We ran PBEsol ΔSCF on r2SCAN geometries on a defect pair of the O interstitial and O at the C position in 4H-silicon carbide (4H polytype, charge +2, on the C site with 4 Si at 1.88 to 1.90 Å, atom: O with 3 Si at 1.80 to 1.83 Å and 1 O at 2.24 Å, part of the defect) (remark: such values missed their lab check) and found that its O 1s binding energy minus that of oxygen substituting for carbon in charge state +2 is -0.13 eV.

We ran RPBE-D3//r2SCAN+rVV10 on octafluorocyclobutane adsorbed on β-Si3N4(0001) with 6.0 F and 6.0 NH per nm² (coverage 0.67 per nm², intact) (remark: not checked against measurements) and found that its adsorbate binding energy Eb (more negative = stronger binding) is -0.28 eV.

When a Zn atom (bonded to 3 O at 1.82 to 1.93 Å) in gallium zinc oxide (amorphous, 1 Ga per 5 Zn) (defect-free, quenched sample 2) is calculated with HSE06 on r2SCAN geometries (remark: such values missed their lab check; a learned potential made the glass), the ⁶⁷Zn quadrupolar coupling constant C_Q is 55.0 MHz.

We ran HSE06 on wurtzite AlN with 33.3% Er on the cation sublattice (stress-free, one quasi-random Al32Er16N48 cell) and found that its longitudinal sound velocity v33^D is 6.74 km/s.

When a Zn atom (bonded to 3 O; 3.97 Å from the defect) at an O vacancy holding two H (charge 0; as two H on metals; the missing O was bonded to 2 Ga and 1 Zn; nearest metals Zn at 1.7 Å, Ga at 2.0 Å, Ga at 2.7 Å, Zn at 2.8 Å and Zn at 3.5 Å) in low-density non-crystalline InGaZnO₄ (mass density 5.24 g/cm³) is calculated with LAK on r2SCAN geometries (remark: such values missed their lab check; a learned potential made the glass; includes a lasting rearrangement of the glass), the ⁶⁷Zn quadrupolar coupling constant C_Q is 54.9 MHz.

When Cu substituting for Si at the Σ7 (321)[-111] symmetric tilt grain boundary in diamond-cubic Si (substituting for Si 1.0 Å from the boundary plane, charge 0, one solute atom per 1.66 nm²) is calculated with r²SCAN (remark: not checked against measurements), the solute segregation energy, referenced to a substitutional site in bulk Si (negative values favour segregation) is -0.89 eV.

We ran one-shot HSE06 on r2SCAN+rVV10 orbitals and geometries on a free-standing (-111) film of 5 cation layers cut from monoclinic (P21/c) HfO2 (with 1 × (O replaced by 2 Cl) on each face per 44 Å² cell) (remark: this method missed its lab check; the k-mesh can miss a band edge) and found that its IE from the bulk valence band edge (two-face mean) is 8.79 eV.

When the Al interstitial in monoclinic zirconium dioxide is calculated with r2SCAN with HSE06 band edges + a polaron self-interaction correction (remark: a lower state may be missing; a charge may not be stable; the host's gap may be too narrow), the E(+2/+3) - E_VBM is 4.19 eV and the E_CBM - E(+2/+3) is 1.02 eV.

We ran LAK on r2SCAN geometries on an In atom (bonded to 5 O at 2.04 to 2.20 Å) (the higher in coupling of 2 such) in amorphous 1:1:2 indium-gallium-zinc oxide (defect-free, quenched sample 5) (remark: such values missed their lab check, which had only other elements; a learned potential made the glass) and found that its ¹¹⁵In quadrupolar coupling constant C_Q is 225 MHz.

We ran r²SCAN on an O atom (bonded to 3 Ga; to 1 In and 3 Ga without the defect; 2.77 Å from the defect) at an O vacancy holding one H (charge -1; as H on metal; the missing O was bonded to 1 In and 3 Ga; nearest metals In at 2.0 Å, Ga at 2.1 Å, Ga at 2.2 Å, Ga at 2.4 Å and Ga at 3.2 Å) in indium gallium oxide (amorphous, 1 In per 2 Ga) (remark: such values missed their lab check; a learned potential made the glass; metals trap two of the electrons, and in HSE06 such forms are almost never as stable as charge +1) and found that its ¹⁷O quadrupole coupling C_Q (eQV_zz/h) is 3.68 MHz and its EFG asymmetry parameter η is 0.67.

We ran scalar-relativistic MP2 on the B + Mn system (two neutral atoms in free space) (lowest electronic state found, head-on collision, by centre-of-mass energy) (remark: not checked against measurements) and found that its minimum approach distance at an energy of 3 eV is 1.248 angstrom, its minimum approach distance at an energy of 10 eV is 1.078 angstrom, its minimum approach distance at an energy of 100 eV is 0.683 angstrom, its minimum approach distance at an energy of 300 eV is 0.4969 angstrom, its minimum approach distance at an energy of 1000 eV is 0.3112 angstrom and its minimum approach distance at an energy of 3000 eV is 0.1898 angstrom.

When *CHC → *C2 + *H on Ru(0001) predosed with nitrogen to 5.9 atoms nm⁻² (1.02 nm² cell) is calculated with RPBE//rev-vdW-DF2 (remark: the layer rearranges into a higher form than its reference, and a lower one may exist), the activation barrier relative to the adsorbed reactant is 1.79 eV, the transition-state energy relative to the separately adsorbed products is 1.07 eV and the ΔETS relative to the clean surface (gas-phase reference for both) is 1.29 eV.

When the reaction Mo(CO)6 → Mo(CO)5* + CO at a full inhibitor layer of benzotriazole (bound by benzotriazole + OH* → C6H4N3* + H2O; 2.1 per nm²) on amorphous SiO2 with 4.1 OH per nm² (1.45 nm² cell, gas at 10 Pa) is calculated with transition-state theory on HSE06-D3(BJ)//r2SCAN+rVV10 (remark: not checked against measurements; one patch of a glass that a learned potential made; the slab has a lower form; with estimated vibrations), the log₁₀ of the net reaction rate per surface site (s⁻¹) at 150 °C, side reactions ignored is -9.2, the log₁₀ of the net reaction rate per surface site (s⁻¹) at 250 °C, side reactions ignored is -7.6 and the log₁₀ of the net reaction rate per surface site (s⁻¹) at 350 °C, side reactions ignored is -6.4.

When As at the N position in wurtzite gallium(III) nitride (charge +1, spin 1/2, about C1 symmetry, nucleus: N with 4 Ga at 1.91 to 1.97 Å, 3.23 Å from the atom with the most spin) is calculated with r2SCAN on HSE06 geometries, the ¹⁴N nuclear quadrupole coupling constant is -0.40 MHz and the atomic spin population (Voronoi partitioning) is 0.092 electrons.

We ran PBE0-D3(BJ)//ωB97X-D3(BJ) on gaseous CCl2BrI (name: bromodichloroiodomethane) (remark: not checked against measurements) and found that its EA_vert is 0.91 eV, its adiabatic electron affinity (AEA) is 1.89 eV and its VDE (anion) is 2.79 eV.

We ran PBE0-D3(BJ)//ωB97X-D3(BJ) on the gas-phase dissociative ionization e⁻ + c-C4HF7 → c-C4F7 + H⁺ + 2 e⁻ (parent molecule: heptafluorocyclobutane) and found that its thermochemical threshold Eth(0 K) is 17.63 eV.

When the reaction [C4H9S]* + HfCl4 → Cl* + [C4H9S]HfCl3 at a full inhibitor layer of butanethiol (bound by BuSH → C4H9S* + ½ H2; 5.6 per nm²), less one molecule per cell, on pristine TiN(100) (1.78 nm² cell) is calculated with r2SCAN+rVV10 (remark: not checked against measurements; other bonds change too; the reference layer relaxed to a lower form; the separated products may be too high), the overall energy change of reaction from isolated reactants to isolated products is 1.03 eV.

When the O + La system (two neutral atoms in free space) (lowest electronic state found, the interaction energy over the bare nuclei's repulsion) is calculated with scalar-relativistic r2SCAN (remark: not checked against measurements), the screening function χ at an internuclear separation of 0.6 Å is 0.0448 and the screening function χ at an internuclear separation of 0.7 Å is 0.0317.

When an O atom (bonded to 4 In; 3.87 Å from the defect) at interstitial H (charge -1; as a hydroxyl; nearest metals Ga at 2.4 Å, In at 2.7 Å, In at 2.7 Å, In at 2.8 Å and In at 2.8 Å) in amorphous 2:1:1 indium-gallium-zinc oxide is calculated with HSE06 on r2SCAN geometries (remark: such values missed their lab check; a learned potential made the glass; metals trap two of the electrons, and in HSE06 such forms are almost never as stable as charge +1), the ¹⁷O quadrupole coupling C_Q (eQV_zz/h) is 2.74 MHz.

When a Cl atom (in BCl2; bonded to B; one of 2 alike) of reacted BCl3 (split into BCl2 (on Ge) and Cl (on Ge)) on clean (100) surface of germanium with p(2×2) ordering of buckled dimers (coverage 0.78 per nm²) is calculated with HSE06 ΔSCF on r2SCAN+rVV10 geometries (remark: not checked against measurements; other products may be lower; less sure, as electrons probably drifted into a level that the hole pulls down), the ΔEB(Cl 2p3/2) relative to B-bonded Cl in BCl₃ gas is -2.12 eV.

When the reaction AlEt3 → AlEt2* + Et* (AlEt3 = triethylaluminium) at a full inhibitor layer of (dimethylamino)trimethylsilane (bound by SiMe3(NMe2) → SiC5H14N* + ½ H2; 2.0 per nm²) on clean molybdenum (110) surface (1.54 nm² cell) is calculated with rev-vdW-DF2//r2SCAN+rVV10 (remark: not checked against measurements; the inhibitors move aside, over an unknown barrier), the saddle-point energy relative to the isolated reactants is -0.97 eV, the energy barrier with respect to the adsorbed state is 0.16 eV, the TS energy on the inhibited surface relative to that on the uninhibited surface, each at its best site is 1.19 eV and the energy of the adsorbed products relative to the separated reactants is -1.86 eV.

When a Ga atom (bonded to 5 O at 1.90 to 1.97 Å) in Ga₂O₃ (amorphous) (defect-free, quenched sample 4) is calculated with HSE06 on r2SCAN geometries (remark: such values missed their lab check; a learned potential made the glass), the quadrupole interaction constant C_Q of the ⁷¹Ga nucleus is -15.2 MHz.

We ran PBEsol on Ruddlesden-Popper Sr4Ti3O10 ((001) film at 0% biaxial strain, space group Cmce, the ideal Ruddlesden-Popper cell's axes a ≤ b, single domain at 0 K and fixed strain) (remark: the same calculation in r2SCAN+rVV10 missed its lab check) and found that its out-of-plane differential permittivity averaged over fields from −1 to +1 MV/cm is 39.8, its out-of-plane ΔP at 1 MV/cm is 3.44 μC/cm² and its dielectric energy storage density under a field of 1 MV/cm perpendicular to the film is 1.72 J/cm³.

When gaseous HfClBr2 (name: dibromochlorohafnium) is calculated with ωB97X-D3(BJ), the Hf-Cl internuclear distance is 2.322 angstrom, the distance from central Hf to ligand Br is 2.469 angstrom, the Br–Hf–Br valence angle is 121 deg and the θ(Br–Hf–Cl) is 120 deg.